Computed values

## adsorbed HCl on bare Cu(100), coverage 0.99 per nm², intact
r2SCAN+rVV10 results
remark: at best metastable, as a reacted form is lower in r2SCAN+rVV10
Bader net charge on the adsorbed molecule or its fragments: -0.02 e
ΔWF on adsorption: -0.10 eV

## Sr-substituted wurtzite ZnO (4.17% cation-site substitution), stress-free, one quasi-random Zn46Sr2O48 cell, uniform polarization reversal through the layered hexagonal structure
r2SCAN meta-GGA results
remark: not checked against measurements
transition-state energy for polarization switching, relative to the initial polar state: 126.5 meV per formula unit
ΔE(reversed − initial), same dopant site occupancy: 0.0 meV per formula unit
P_sp (half the switching charge along c): 82.6 μC/cm²

## TiBr4···HCOOH precursor complex on the gas-phase protolysis pathway to Ti(HCOO)Br3 + HBr, singlet
PBE0-D3(BJ)//ωB97X-D3(BJ) results
remark: not checked against measurements
enthalpy at 298 K with respect to the infinitely separated reactants: -34.7 kJ mol⁻¹

## amorphous In-Ga-Zn oxide (In:Ga:Zn = 2:1:1), Ga atom (bonded to 5 O; to 4 O without the defect; 2.41 Å from the defect) at an O vacancy holding two H (charge +2; as one H on metal and a hydroxyl; the missing O was bonded to 1 In, 1 Ga and 2 Zn; nearest metals In at 1.8 Å, Zn at 2.0 Å, Zn at 2.2 Å, Ga at 2.4 Å and Zn at 3.6 Å)
LAK on r2SCAN geometries results
remark: such values missed their lab check; a learned potential made the glass
C_Q(⁷¹Ga): 17.6 MHz